{"compound": "2H-molybdenum ditelluride", "system": "interstitial Pt atom, using elemental reference phases for the atomic chemical potentials", "method": "rev-vdW-DF2 with HSE06 band edges", "remark": "a lower state may be missing; not checked against measurements", "energy of defect formation with the Fermi level at the gap centre [eV]": 1.21, "most stable charge state with the Fermi level at midgap [e]": 0.00}
{"compound": "cubic scandia", "system": "Sc-site Ta, substitutional on Wyckoff site 24d with 6 oxygen atoms around it at a mean 2.12 Å, each species in equilibrium with its pure element", "method": "DFT-HSE06", "remark": "a hybrid suits this metal reservoir poorly; not checked against measurements", "energy of defect formation with the Fermi level at the gap centre [eV]": 0.96, "most stable charge state with the Fermi level at midgap [e]": 2, "ΔE_f(q = +2) with the Fermi energy at the VBM [eV]": -4.75, "ΔE_f(q = +1) with the Fermi energy at the VBM [eV]": -0.09, "ΔE_f(q = 0) with the Fermi energy at the VBM [eV]": 4.72, "ΔE_f(q = -1) with the Fermi energy at the VBM [eV]": 9.83}
{"compound": "cristobalite-like GeSe2", "space_group": "I-42d", "system": "Bi on Ge's site, with the pure elements as reservoirs", "method": "r2SCAN+rVV10 with HSE06 band edges", "remark": "not converged with the cell's size; not checked against measurements", "energy of defect formation with the Fermi level at the gap centre [eV]": 0.97, "most stable charge state with the Fermi level at midgap [e]": -1}
{"compound": "zincblende boron phosphide", "system": "B-site Sc, using elemental reference phases for the atomic chemical potentials", "method": "r2SCAN with HSE06 band edges", "remark": "not converged with the cell's size; not checked against measurements", "energy of defect formation with the Fermi level at the gap centre [eV]": 3.90, "most stable charge state with the Fermi level at midgap [e]": 0.00}
{"compound": "ordered Ga₀.₂₅Al₀.₇₅P", "space_group": "P4̄3m, no. 215", "system": "Al-site Zn, ordered alloy, elemental reference states for all atomic chemical potentials", "method": "r2SCAN with HSE06 band edges", "remark": "not checked against measurements", "energy of defect formation with the Fermi level at the gap centre [eV]": 1.13, "most stable charge state with the Fermi level at midgap [e]": -1}
{"compound": "ordered Ga₀.₇₅Al₀.₂₅P", "space_group": "P4̄3m, no. 215", "system": "Ga-site Mg, ordered alloy, elemental reference states for all atomic chemical potentials", "method": "DFT-HSE06", "remark": "not checked against measurements", "energy of defect formation with the Fermi level at the gap centre [eV]": 0.25, "most stable charge state with the Fermi level at midgap [e]": -1, "ΔE_f(q = -1) with the Fermi energy at the VBM [eV]": 1.39}
{"compound": "GaAlSb2", "space_group": "P-4m2", "system": "Be on Al's site, an ordered alloy, with the pure elements as reservoirs", "method": "r2SCAN+rVV10 with HSE06 band edges", "remark": "not checked against measurements", "energy of defect formation with the Fermi level at the gap centre [eV]": 0.60, "most stable charge state with the Fermi level at midgap [e]": -1}
{"compound": "Ga7AlAs8", "space_group": "F-43m", "system": "interstitial F, an ordered alloy, with the pure elements as reservoirs", "method": "r2SCAN with HSE06 band edges", "remark": "a lower state may be missing; not checked against measurements", "energy of defect formation with the Fermi level at the gap centre [eV]": -2.79, "most stable charge state with the Fermi level at midgap [e]": -1}